At the HSE06 on r2SCAN+rVV10 geometries level, calcium-doped HfO2 in the polar Pca2_1 phase, Ca on 3.12% of cation sites with compensating V_O on 1.56% of O sites (+1% biaxial strain relative to the polar phase's (111) plane, lowest-energy orientation for this phase, one Hf31CaO63 SQS cell) (remark: not checked against measurements) shows a computed band gap E_g (counting any defect levels) of 5.20 eV. According to HSE06 on r2SCAN+rVV10 geometries, TiO2 in its rutile form ((101)-oriented film under 0% biaxial strain, space group P42/mnm) (remark: not checked against measurements) has a computed band gap E_g of 3.40 eV. At the r²SCAN level, monoclinic (P21/c) HfO2 with In on 6.25% of the cation sites and compensating vacancies on 1.56% of the O sites (clamped to the polar phase's (001) plane at +2% biaxial strain, in its own lowest orientation, one quasi-random Hf30In2O63 cell) (remark: not checked against measurements) shows a computed band gap E_g (counting any defect levels) of 3.91 eV. At the HSE level, Sc,Ta-codoped polar orthorhombic Hf0.5Zr0.5O2 (Pca2₁) with 3.12% Sc and 3.12% Ta on the cation sites (fully relaxed, single Hf15Zr15ScTaO64 SQS) (remark: not checked against measurements) shows a computed band gap E_g (counting any defect levels) of 5.38 eV.